LDA on r2SCAN+rVV10 geometries run on polar o-phase (Pca21) HfO2 (100) film with 6 layers of metal ions and vacuum on both sides, polar axis c, 1×2 cell, bare, doped with 1 Mg for Hf and 1 O vacancy per 51 Å² cell, dopants in the middle layers (remark: not checked against measurements; the doped film is only metastable; includes a rearrangement of a face) finished: solution energy of Mg taking up rock-salt MgO and giving off monoclinic HfO2 = 1.533 eV per Mg, absolute difference in vacuum-level step between the doped and undoped films = 0.20 eV
r2SCAN+rVV10 run on lone Bi adatom on the bare (001) facet of tetragonal W2N (isotypic with β-Mo2N) (remark: this method missed its lab check on metal adatoms; the slab's magnetism may be an artefact; the surface is metastable, as it has a lower form) finished: adatom adsorption energy E_ads (gas-phase atom as zero, negative if bound) = -4.582 eV
r2SCAN with half a core hole run on a-In-Ga-O (cation ratio In:Ga = 1:2), O atom (of a hydroxyl; neighbours Ga at 1.87 Å (which has 4 O), Ga at 1.96 Å (6 O); H at 0.976 Å; 0.98 Å from the defect) at interstitial H (charge +1; as a hydroxyl; nearest metals Ga at 2.4 Å, Ga at 2.5 Å, In at 3.0 Å, Ga at 3.2 Å and Ga at 3.3 Å), 1 eV broadening, energy scale calibrated to ZnO's measured peak (remark: not checked against measurements; a learned potential made the glass; includes a lasting rearrangement of the glass) finished: O K-edge absorption cross section at the 1st of 2 peaks = 0.87 Mb, peak absorption cross section at the oxygen K edge (2nd peak out of 2) = 1.63 Mb
r2SCAN on r2SCAN+rVV10 geometries run on Co(0001) (clean surface), surface Co atom (bonded to 9 Co, and to Ge of the adsorbate; level with the adsorbate-free surface's top heavy atom) beside the adsorbed product of the step GeH4 → GeH3* + H*, coverage 1.19 per nm² (remark: the product may have lower forms) finished: net Bader charge of the cobalt atom in the ground state = 0.02 e, QTAIM charge of Co in the presence of the core hole, including the hole's charge = -0.08 e, ground-state local spin moment of Co = 1.85 μB, local spin moment ms(Co) with the core hole present = 0.50 μB
optB88-vdW//rev-vdW-DF2 run on the reaction Al(CH3CH(CH2)CH3)2F* → Al(CH3CH(CH2)CH3)2* + F* on Al-terminated NiAl(100) (remark: this method puts whole depositions too far uphill) finished: energy of reaction with all species adsorbed separately = 0.10 eV
DFT-HSE06 run on zinc-blende GaAs [F-43m], Hf on Ga's site, charge 0, spin 1/2, about D2 symmetry finished: total net spin on arsenic atoms = 0.19 electrons, total net spin on gallium atoms = 0.17 electrons, total net spin on hafnium atoms = 0.64 electrons
HSE06 on r2SCAN geometries run on In-Ga-Zn oxide (amorphous, 5:1:3 metal atomic ratio), In atom (bonded to 6 O; 3.57 Å from the defect) at interstitial H (charge -1; as H on metal; nearest metals In at 2.0 Å, In at 2.0 Å, Zn at 2.6 Å, Zn at 3.0 Å and Ga at 3.2 Å) (remark: such values missed their lab check, which had only other elements; a learned potential made the glass; usually not the lowest form at this charge; the sign means little, as η is near 1) finished: ¹¹⁵In NMR quadrupolar coupling parameter C_Q = 144 MHz
r2SCAN+rVV10//rev-vdW-DF2 run on CHCCHCC* → CHCC* + CHC* on the Al/Ir-terminated IrAl(110) surface with 15.6 preadsorbed Al atoms/nm², 1.02 nm² cell (remark: the same calculation in rev-vdW-DF2 missed its lab check on clean surfaces' barriers; the surface itself rearranges; the barrier may be too high, as the path starts above the reactants' lowest state; the products may have a lower form, or attract) finished: reverse barrier referenced to the products adsorbed separately = 0.63 eV
DFT-r2SCAN run on amorphous Ga-Zn oxide (Ga:Zn = 1:1), O atom (bonded to 2 Ga and 2 Zn; 3.82 Å from the defect) at interstitial H (charge -1; as a hydroxyl; nearest metals Zn at 2.2 Å, Zn at 2.5 Å, Ga at 2.7 Å, Ga at 2.8 Å and Ga at 3.0 Å) (remark: not checked against measurements; a learned potential made the glass; metals trap two of the electrons; without the cell's charged background, about 0.2 eV higher per unit of positive charge; with the core hole its sign may differ) finished: O 1s binding energy shift in the initial-state approximation, relative to the O mean in the pristine film = -0.55 eV, initial-state O 1s core-level binding energy shift relative to the same atom in the defect-free structure = -0.17 eV
rev-vdW-DF2 run on *HCOOH → *HCOO + *H on CO*-precovered Mo(110), 7.1 CO* nm⁻², 1.12 nm² cell (remark: not checked against measurements) finished: energy of reaction with all species adsorbed separately = -0.81 eV
DFT-r2SCAN run on cubic Al3Sc (scandium trialuminide) [#221], point defect Ca_Sc (remark: not checked against measurements) finished: Ca impurity formation energy, referenced to bulk Ca and bulk Sc = 1.46 eV
DD-RSH-CAM run on alpha-bismuth(III) telluride, point defect Ge_Bi (remark: this method missed its lab check) finished: max. stable charge state q = 0.00 e, lower end of the stable charge-state range = -1 e
r2SCAN+rVV10 run on HfO2(-111) (monoclinic, hydroxylated, 2.3 terminal OH + 2.3 bridging OH + 2.3 H2O per nm²), surface Hf atom (bonded to 8 O; 2.2 Å below the adsorbate-free surface's top heavy atom) beside reacted XeF2 (split into Xe (with no bond to the surface) and 2 × F (on Hf)), coverage 0.76 per nm² (remark: other products may be lower) finished: smallest bond length d(Hf–O) = 2.08 Å, longest Hf–O bond = 2.34 Å
DFT-r2SCAN run on diffusion of Pt along the coincidence interface between Ir(111) and Ti-terminated TiN(111), matched at 16:13 surface cells, rotated by 13.9°, TiN strained by 0.8% and 0.8% (remark: this method missed its lab check; an idealized interface; metastable, as the host can rebuild around the defect) finished: Q along [-101] (formation + migration) = 3.54 eV, Q along [1-21] (formation + migration) = 3.54 eV, minimum activation energy over directions, referenced to bulk diffusion = -0.62 eV, activation energy in the easiest direction minus the bulk value, plus the segregation energy = -0.97 eV
r2SCAN+rVV10//rev-vdW-DF2 run on CCHCHCO adsorbed on Ir(100) (remark: the same calculation in rev-vdW-DF2 missed its lab check) finished: formation energy referenced to gas-phase CH4, H2O and H2 = 4.23 eV
r2SCAN ΔSCF on r2SCAN+rVV10 geometries run on hydroxylated monoclinic ZrO2(-111), with 4.5 bridging OH per nm², O atom (bonded to C, and to Zr of the surface) of intact adsorbed butanal, coverage 0.75 per nm² (remark: its lab check passed, but had no case like this; a bond of the surface opens) finished: binding energy Eb of the oxygen 1s level with respect to the vacuum level of the surface without adsorbates (calibrated to one measured line) = 535.40 eV, O 1s relative binding energy (substrate line set to zero) = 0.74 eV, O 1s initial-state shift vs. the substrate line = -0.11 eV, final-state contribution to the O 1s core-level shift relative to the substrate peak = 0.85 eV